DFT results

Within HSE06 on r²SCAN geometries, an O atom (bonded to 1 In and 2 Ga at 1.88 to 2.14 Å) in amorphous In-Ga oxide (In:Ga = 2:1) (defect-free, quenched sample 4) (remark: such values missed their lab check; a learned potential made the glass) is found to have a ¹⁷O C_Q of 3.91 MHz.
Within r²SCAN, an O atom (bonded to 1 In and 2 Ga; 2.73 Å from the defect) at an O vacancy holding two H (charge +2; as one H on metal and a hydroxyl; the missing O was bonded to 2 In and 2 Ga; nearest metals Ga at 1.7 Å, In at 2.3 Å, In at 2.4 Å, Ga at 2.6 Å and In at 3.5 Å) in amorphous In-Ga-Zn oxide (In:Ga:Zn = 3:2:1) (remark: such values missed their lab check; a learned potential made the glass) is found to have a ¹⁷O C_Q of 4.32 MHz and an EFG tensor asymmetry of 0.77.
An O atom (bonded to 2 Ga and 2 Zn; 3.00 Å from the defect) at an O vacancy (charge 0; the missing O was bonded to 2 Ga and 1 Zn; nearest metals Zn at 1.4 Å, Ga at 1.7 Å, Ga at 3.0 Å, Ga at 3.1 Å and Ga at 3.4 Å) in amorphous gallium zinc oxide with an atomic Ga:Zn ratio of 1:1 was studied in LAK on r²SCAN geometries (remark: such values missed their lab check; a learned potential made the glass), where its ¹⁷O C_Q equals 2.63 MHz.
Within r²SCAN, an O atom (bonded to 2 In, 1 Ga and 1 Zn; 2.78 Å from the defect) at an O vacancy holding two H (charge +2; as one H on metal and a hydroxyl; the missing O was bonded to 2 In and 2 Zn; nearest metals In at 2.1 Å, In at 2.2 Å, Zn at 2.6 Å, Zn at 3.1 Å and Zn at 3.2 Å) in amorphous In-Ga-Zn oxide (In:Ga:Zn = 2:1:3) (remark: such values missed their lab check; a learned potential made the glass) is found to have a ¹⁷O C_Q of -2.48 MHz and an EFG tensor asymmetry of 0.76.
An O atom (bonded to 3 Ga; 2.53 Å from the defect) at interstitial H (charge -1; as H on metal; nearest metals Ga at 1.6 Å, Ga at 1.6 Å, Ga at 2.9 Å, Ga at 3.0 Å and Ga at 3.3 Å) in amorphous gallium zinc oxide with an atomic Ga:Zn ratio of 5:1 was studied in r²SCAN (remark: such values missed their lab check; a learned potential made the glass; usually not the lowest form at this charge), where its ¹⁷O C_Q equals 5.26 MHz and its EFG tensor asymmetry equals 0.56.
An O atom (bonded to 2 In and 2 Zn; 2.82 Å from the defect) at an O vacancy holding one H (charge -1; as H on metal; the missing O was bonded to 3 In; nearest metals In at 2.1 Å, In at 2.2 Å, In at 2.3 Å, Zn at 3.1 Å and Zn at 3.2 Å) in amorphous indium zinc oxide with an atomic In:Zn ratio of 1:1 was studied in r²SCAN (remark: such values missed their lab check; a learned potential made the glass; it may ionize in a larger cell; metals trap two of the electrons, and in HSE06 such forms are almost never as stable as charge +1), where its ¹⁷O C_Q equals 2.02 MHz and its EFG tensor asymmetry equals 0.57.
Within HSE06 on r²SCAN geometries, an O atom (bonded to 2 In, 1 Ga and 1 Zn at 1.84 to 2.59 Å) in amorphous multicomponent oxide with In, Ga and Zn cations in a mole ratio of 1:2:1 (no defects, quench #7) (remark: such values missed their lab check; a learned potential made the glass) is found to have a ¹⁷O C_Q of 3.75 MHz.
An O atom (neighbours In at 2.08 Å (which has 5 O), In at 2.22 Å (6 O), In at 2.44 Å (5 O), In at 2.52 Å (5 O); 3.9 Å from the defect) at an O vacancy holding two H (charge 0; as two H on metals; the missing O was bonded to 3 In and 1 Zn; nearest metals In at 2.1 Å, In at 2.1 Å, Zn at 2.3 Å, In at 2.5 Å and Zn at 2.9 Å) in amorphous multicomponent oxide with In, Ga and Zn cations in a mole ratio of 3:1:1 was studied in HSE06 on r²SCAN geometries (remark: such values missed their lab check; a learned potential made the glass), where its ¹⁷O C_Q equals -3.65 MHz and its EFG tensor asymmetry equals 0.53.
An O atom (bonded to 3 In and 1 Ga at 1.90 to 2.38 Å) in amorphous indium gallium oxide with an atomic In:Ga ratio of 1:1 (no defects, quench #8) was studied in r²SCAN (remark: such values missed their lab check; a learned potential made the glass), where its ¹⁷O C_Q equals -3.90 MHz and its EFG tensor asymmetry equals 0.75.
Within HSE06 on r²SCAN geometries, an O atom (bonded to 2 In, 1 Ga and 1 Zn at 1.89 to 2.36 Å) in amorphous multicomponent oxide with In, Ga and Zn cations in a mole ratio of 4:1:1 (no defects, quench #6) (remark: such values missed their lab check; a learned potential made the glass) is found to have a ¹⁷O C_Q of 2.64 MHz.
Within r²SCAN, an O atom (bonded to 2 In, 1 Ga and 1 Zn; 2.67 Å from the defect) at an O vacancy with one H 4.1 Å away (charge +1; as H on metal; the missing O was bonded to 2 Ga and 1 Zn; the metals nearest to the vacant site are Zn at 2.0 Å, Ga at 2.5 Å, Ga at 3.3 Å, In at 3.6 Å and In at 3.7 Å) in amorphous InGaZnO4 of low density (4.75 g/cm³) (remark: such values missed their lab check; a learned potential made the glass; includes a lasting rearrangement of the glass) is found to have a ¹⁷O C_Q of -3.14 MHz and an EFG tensor asymmetry of 0.27.
Within HSE06 on r²SCAN geometries, an O atom (bonded to 3 In and 1 Zn; 3.07 Å from the defect) at an O vacancy (charge 0; the missing O was bonded to 2 In and 1 Zn; nearest metals In at 1.7 Å, In at 1.9 Å, Zn at 2.0 Å, Zn at 2.9 Å and Ga at 3.6 Å) in amorphous multicomponent oxide with In, Ga and Zn cations in a mole ratio of 2:1:2 (remark: such values missed their lab check; a learned potential made the glass; the sign means little, as η is near 1) is found to have a ¹⁷O C_Q of 2.04 MHz.
Within r²SCAN, an O atom (bonded to 3 In; to 3 In and 1 Zn without the defect; 2.61 Å from the defect) at an O vacancy holding two H (charge +2; as one H on metal and a hydroxyl; the missing O was bonded to 4 In; nearest metals In at 2.1 Å, In at 2.3 Å, In at 2.3 Å, In at 2.7 Å and Zn at 3.7 Å) in amorphous indium zinc oxide with an atomic In:Zn ratio of 2:1 (remark: such values missed their lab check; a learned potential made the glass) is found to have a ¹⁷O C_Q of 4.69 MHz and an EFG tensor asymmetry of 0.57.
Within HSE06 on r²SCAN geometries, an O atom (bonded to 4 Zn; 2.64 Å from the defect) at an O vacancy with one H 3.5 Å away (charge -1; as H on metal; the missing O was bonded to 1 In and 3 Zn; the metals nearest to the vacant site are In at 1.6 Å, Zn at 1.9 Å, Zn at 2.6 Å, Zn at 2.6 Å and Zn at 3.0 Å) in amorphous indium zinc oxide with an atomic In:Zn ratio of 1:5 (remark: such values missed their lab check; a learned potential made the glass; metals trap two of the electrons, and in HSE06 such forms are almost never as stable as charge +1; includes a lasting rearrangement of the glass) is found to have a ¹⁷O C_Q of 2.18 MHz.
Within HSE06 on r²SCAN geometries, an O atom (bonded to 1 In and 3 Zn; 3.51 Å from the defect) at an O vacancy (charge +2; the missing O was bonded to 4 Zn; nearest metals Zn at 1.9 Å, Zn at 2.0 Å, Zn at 2.2 Å, Zn at 2.5 Å and Zn at 3.4 Å) in amorphous multicomponent oxide with In, Ga and Zn cations in a mole ratio of 1:1:4 (remark: such values missed their lab check; a learned potential made the glass; includes a lasting rearrangement of the glass) is found to have a ¹⁷O C_Q of 2.30 MHz.
An O atom (bonded to 1 In and 2 Ga; to 3 Ga without the defect; 2.75 Å from the defect) at an O vacancy holding one H (charge +1; as H on metal; the missing O was bonded to 1 In and 2 Ga; nearest metals Ga at 1.8 Å, In at 1.9 Å, Ga at 2.8 Å, Ga at 3.3 Å and Ga at 3.4 Å) in amorphous multicomponent oxide with In, Ga and Zn cations in a mole ratio of 2:3:1 was studied in LAK on r²SCAN geometries (remark: such values missed their lab check; a learned potential made the glass), where its ¹⁷O C_Q equals 4.88 MHz.
An O atom (bonded to 2 In and 2 Zn at 1.97 to 2.34 Å) in amorphous indium zinc oxide with an atomic In:Zn ratio of 1:3 (no defects, quench #5) was studied in r²SCAN (remark: such values missed their lab check; a learned potential made the glass), where its ¹⁷O C_Q equals -1.99 MHz and its EFG tensor asymmetry equals 0.56.
An O atom (bonded to 1 In and 2 Ga; 3.95 Å from the defect) at an O vacancy (charge +2; the missing O was bonded to 1 In and 2 Ga; nearest metals Ga at 2.4 Å, Ga at 2.6 Å, In at 2.6 Å, In at 3.0 Å and Ga at 3.1 Å) in amorphous In-Ga oxide (In:Ga = 1:5) was studied in HSE06 on r²SCAN geometries (remark: such values missed their lab check; a learned potential made the glass; includes a lasting rearrangement of the glass), where its ¹⁷O C_Q equals 1.92 MHz.
An O atom (bonded to 4 In; 3.28 Å from the defect) at an O vacancy (charge +2; the missing O was bonded to 4 In; nearest metals In at 2.3 Å, In at 2.5 Å, In at 2.5 Å, In at 2.7 Å and In at 3.7 Å) in a-In2O3 was studied in HSE06 on r²SCAN geometries (remark: such values missed their lab check; a learned potential made the glass; the sign means little, as η is near 1), where its ¹⁷O C_Q equals 3.21 MHz.
An O atom (bonded to 3 In and 1 Ga; 3.40 Å from the defect) at interstitial H (charge -1; as H on metal; nearest metals In at 1.8 Å, In at 1.9 Å, Ga at 2.8 Å, In at 3.1 Å and In at 3.4 Å) in amorphous indium gallium oxide with an atomic In:Ga ratio of 3:1 was studied in HSE06 on r²SCAN geometries (remark: such values missed their lab check; a learned potential made the glass; usually not the lowest form at this charge), where its ¹⁷O C_Q equals -2.49 MHz.
Within HSE06 on r²SCAN geometries, an O atom (bonded to 2 Ga; 1.65 Å from the defect) at interstitial H (charge +1; as a hydroxyl; nearest metals Zn at 2.3 Å, Ga at 2.4 Å, Zn at 2.5 Å, Ga at 2.7 Å and Ga at 3.2 Å) in amorphous gallium zinc oxide with an atomic Ga:Zn ratio of 2:1 (remark: such values missed their lab check; a learned potential made the glass; includes a lasting rearrangement of the glass) is found to have a ¹⁷O C_Q of -4.41 MHz.
Within HSE06 on r²SCAN geometries, an O atom (bonded to 2 In and 1 Ga; 3.24 Å from the defect) at an O vacancy with one H 3.0 Å away (charge -1; as H on metal; the missing O was bonded to 1 Ga and 2 Zn; the metals nearest to the vacant site are Ga at 1.6 Å, Zn at 1.7 Å, Zn at 2.0 Å, Zn at 3.0 Å and Zn at 3.2 Å) in amorphous multicomponent oxide with In, Ga and Zn cations in a mole ratio of 5:1:3 (remark: such values missed their lab check; a learned potential made the glass; it may ionize in a larger cell; metals trap two of the electrons, and in HSE06 such forms are almost never as stable as charge +1; the sign means little, as η is near 1) is found to have a ¹⁷O C_Q of -4.66 MHz.
Within r²SCAN, an O atom (bonded to 3 In and 1 Zn; 3.82 Å from the defect) at interstitial H (charge +1; as a hydroxyl; nearest metals Zn at 2.5 Å, In at 2.6 Å, In at 2.7 Å, In at 2.9 Å and In at 3.1 Å) in amorphous In-Zn oxide (In:Zn = 5:1) (remark: such values missed their lab check; a learned potential made the glass) is found to have a ¹⁷O C_Q of -2.50 MHz and an EFG tensor asymmetry of 0.16.
Within r²SCAN, an O atom (bonded to 2 In, 1 Ga and 1 Zn; 3.21 Å from the defect) at interstitial H (charge -1; as a hydroxyl; nearest metals Zn at 2.6 Å, In at 2.8 Å, Ga at 2.8 Å, In at 2.8 Å and Zn at 2.9 Å) in amorphous multicomponent oxide with In, Ga and Zn cations in a mole ratio of 3:1:2 (remark: such values missed their lab check; a learned potential made the glass; it may ionize in a larger cell; metals trap two of the electrons, and in HSE06 such forms are almost never as stable as charge +1) is found to have a ¹⁷O C_Q of 3.64 MHz and an EFG tensor asymmetry of 0.36.
An O atom (bonded to 2 In and 1 Ga at 1.84 to 2.18 Å) in amorphous indium gallium oxide with an atomic In:Ga ratio of 1:2 (no defects, quench #5) was studied in r²SCAN (remark: such values missed their lab check; a learned potential made the glass), where its ¹⁷O C_Q equals 6.08 MHz and its EFG tensor asymmetry equals 0.43.
Within LAK on r²SCAN geometries, an O atom (bonded to 2 Ga and 1 Zn; 4.00 Å from the defect) at an O vacancy holding one H (charge +1; as H on metal; the missing O was bonded to 1 Ga and 3 Zn; nearest metals Zn at 1.6 Å, Ga at 2.3 Å, Zn at 2.5 Å, Ga at 3.0 Å and Zn at 3.2 Å) in amorphous In-Ga-Zn oxide (In:Ga:Zn = 1:3:6) (remark: such values missed their lab check; a learned potential made the glass) is found to have a ¹⁷O C_Q of 4.88 MHz.
Within LAK on r²SCAN geometries, an O atom (bonded to 1 Ga and 2 Zn; 2.45 Å from the defect) at interstitial H (charge -1; as a hydroxyl; nearest metals Zn at 2.2 Å, Zn at 2.4 Å, Zn at 2.4 Å, Zn at 2.4 Å and Zn at 2.7 Å) in amorphous Ga-Zn oxide (Ga:Zn = 1:2) (remark: such values missed their lab check; a learned potential made the glass; metals trap two of the electrons, and in HSE06 such forms are almost never as stable as charge +1; includes a lasting rearrangement of the glass) is found to have a ¹⁷O C_Q of 3.92 MHz.
An O atom (bonded to 2 Ga and 1 Zn at 1.85 to 1.92 Å) in amorphous multicomponent oxide with In, Ga and Zn cations in a mole ratio of 1:3:2 (no defects, quench #8) was studied in HSE06 on r²SCAN geometries (remark: such values missed their lab check; a learned potential made the glass), where its ¹⁷O C_Q equals 5.98 MHz.
Within r²SCAN, an O atom (bonded to 1 Ga and 2 Zn; 3.21 Å from the defect) at interstitial H (charge -1; as H on metal; nearest metals Ga at 1.6 Å, In at 2.2 Å, Zn at 2.6 Å, Zn at 2.7 Å and Ga at 3.6 Å) in amorphous multicomponent oxide with In, Ga and Zn cations in a mole ratio of 1:1:2 (remark: such values missed their lab check; a learned potential made the glass; usually not the lowest form at this charge; includes a lasting rearrangement of the glass) is found to have a ¹⁷O C_Q of 4.58 MHz and an EFG tensor asymmetry of 0.69.
Within r²SCAN, an O atom (of a hydroxyl; neighbours Zn at 2.04 Å (which has 4 O), Ga at 2.15 Å (5 O), In at 2.31 Å (5 O); H at 0.967 Å; 0.97 Å from the defect) at interstitial H (charge -1; as a hydroxyl; nearest metals Zn at 2.5 Å, Zn at 2.6 Å, Ga at 2.7 Å, In at 2.7 Å and In at 2.8 Å) in amorphous multicomponent oxide with In, Ga and Zn cations in a mole ratio of 5:1:6 (remark: such values missed their lab check; a learned potential made the glass; it may ionize in a larger cell; metals trap two of the electrons, and in HSE06 such forms are almost never as stable as charge +1; includes a lasting rearrangement of the glass) is found to have a ¹⁷O C_Q of -6.58 MHz and an EFG tensor asymmetry of 0.41.
Within r²SCAN, an O atom (bonded to 1 Ga and 3 Zn; 2.88 Å from the defect) at interstitial H (charge -1; as H on metal; nearest metals Zn at 1.8 Å, Zn at 1.8 Å, Zn at 2.6 Å, Zn at 2.8 Å and Zn at 2.8 Å) in amorphous gallium zinc oxide with an atomic Ga:Zn ratio of 1:5 (remark: such values missed their lab check; a learned potential made the glass; usually not the lowest form at this charge) is found to have a ¹⁷O C_Q of 1.13 MHz and an EFG tensor asymmetry of 0.83.
An O atom (bonded to 3 Ga; 3.25 Å from the defect) at an O vacancy with one H 2.3 Å away (charge -1; as H on metal; the missing O was bonded to 3 Ga; the metals nearest to the vacant site are Ga at 1.0 Å, Ga at 1.7 Å, Ga at 3.0 Å, Ga at 3.5 Å and Ga at 3.6 Å) in a-Ga2O3 was studied in r²SCAN (remark: such values missed their lab check; a learned potential made the glass; metals trap two of the electrons; includes a lasting rearrangement of the glass), where its ¹⁷O C_Q equals 5.11 MHz and its EFG tensor asymmetry equals 0.63.